| Compound | Space group | Case | Functional | Remark | Electron affinity [eV] | lab value |
|---|---|---|---|---|---|---|
| Mn2GeI6 | P-31m | sheet, 2 layers | LDA+U | not the ground state | 3.64 | - |
| ScIn3AlN5(100) surface | #44 | d_slab = 6.9 Å | DFT (r2SCAN) | - | 4.21 | - |
| RaCa2Sb2 | P-3m1 | (10-11) surface, 11.9 Å film | HISS+SOC | - | 1.81 | - |
| KMgSbCl6(11-20) surface | #149 | d_slab = 13.4 Å | DFT (PBEsol) | - | 3.55 | - |
| BaMgBiH(100) surface | #129 | d_slab = 4.7 Å | DFT (LDA) | - | 2.20 | - |
| Sn2STe | Pmc21 | (010) surface, 13.8 Å film | DFT (r2SCAN) | - | 4.18 | - |
| BaSnS3(010) surface | #62 | d_slab = 5.9 Å | DFT (r2SCAN) | - | 3.58 | - |
| TlCdSb | Pnma | (010) surface, 7.4 Å film | DFT (r2SCAN) | - | 3.93 | - |
| CaInBr3(010) surface | #63 | d_slab = 13.8 Å | DFT (r2SCAN) | - | 2.83 | - |
| BeZnTe2 | Pna21 | (010) surface, 8.2 Å film | hybrid DFT (HSE06) | - | 2.87 | - |
| CdGa2SnO6(001) surface | #15 | d_slab = 8.3 Å | DFT (r2SCAN) | - | 5.11 | - |
| Cs2TeCl4I2(101) surface | #139 | d_slab = 18.8 Å | HISS+SOC | - | 3.63 | - |
| BeCdSe2(100) surface | #31 | d_slab = 11.7 Å | DFT (PBEsol) | - | 3.84 | - |
| ordered Ga0.6Al0.4P(100) surface | #5 | d_slab = 17.2 Å | r²SCAN+D3(BJ) | - | 3.49 | - |
| zinc-blende CdSe(110) surface | - | d_slab = 8.6 Å | DFT (r2SCAN) | - | 4.22 | CdSe (wurtzite, P63mc): electron affinity 4.95 eV (300 K) |
| ordered InSe0.75S0.25 | - | atomically thin sheet | hybrid DFT (HSE06) | doubtful | 4.22 | - |